Computed values

At the PBEsol on HSE06 geometries level, Mg on Al's site next to Zn on Al's site in wurtzite AlN (P63mc) (charge 0, spin 1, about Cs symmetry, nucleus: Al with 4 N at 1.88 to 1.93 Å, 4.94 Å from the atom with the most spin) shows a ²⁷Al nuclear quadrupole coupling constant (NQCC) of 4.89 MHz and a net spin within the atom's Voronoi cell of 0.003 electrons.
According to PBEsol on HSE06 geometries, C on Al's site next to La on Al's site in alpha-Al2O3 (R-3c) (charge 0, spin 1/2, about C1 symmetry, nucleus: Al with 6 O at 1.76 to 2.05 Å, 2.44 Å from the atom with the most spin) has a ²⁷Al nuclear quadrupole coupling constant (NQCC) of -7.98 MHz and a net spin within the atom's Voronoi cell of 0.004 electrons.